First-principles data

vdW-DF-cx gives Ru2Ge3 (P-4c2) a formation energy per atom of -0.36 eV/atom.